DFT results

r2SCAN+rVV10 run on BaGeF6(11-20) on RuAl2(001) finished: W_sep = 0.399 J m-2, smallest cross-interface atomic separation = 2.42 Å, interface dipole potential step ΔV = -0.452 eV